{"formula": "TiCrCl6", "case": "two-dimensional structure", "xc": "PBEsol+DMFT", "calculated bandgap [eV]": 0.59}
{"formula": "orthorhombic CeAl", "sg": "Cmcm, #63", "xc": "DFT-HSE06", "calculated bandgap [eV]": 0.00}
{"formula": "Sr2AuN", "sg": "R3m", "xc": "DFT-HSE06", "calculated bandgap [eV]": 1.21}
{"formula": "tetragonal MgCd2Hg2Se5(100) surface", "sg": "I-4m2, #119", "case": "4.3 Å film", "xc": "DFT-HSE06", "calculated bandgap [eV]": 2.28}
{"formula": "orthorhombic TiCo6Al5(010) surface", "sg": "Cmmm, #65", "case": "18.1 Å film", "xc": "DFT-HSE06", "calculated bandgap [eV]": 0.00}
{"formula": "orthorhombic Ag2GeSSe2(010) surface", "sg": "Cmc2_1, #36", "case": "7.1 Å film", "xc": "DFT-HSE06", "calculated bandgap [eV]": 2.08}
{"formula": "hexagonal Au2In3", "sg": "P6_3/mmc, #194", "xc": "vdW-DF", "calculated bandgap [eV]": 0.00}
{"formula": "PTe", "sg": "C2/m", "xc": "HSE12s", "calculated bandgap [eV]": 0.00}
{"formula": "HgSnS", "sg": "P21/m", "case": "(010) surface, 9.9 Å film", "xc": "DFT-HSE06", "calculated bandgap [eV]": 0.34}
{"formula": "tetragonal SrAg2Zn2(100) surface", "sg": "P4/nmm, #129", "case": "4.5 Å film", "xc": "HISS", "calculated bandgap [eV]": 0.00}
{"formula": "LiCuHPS4", "sg": "P1", "xc": "WC", "calculated bandgap [eV]": 1.76}
{"formula": "orthorhombic Al4NPAs2", "sg": "Pmm2, #25", "xc": "GAM", "calculated bandgap [eV]": 0.16}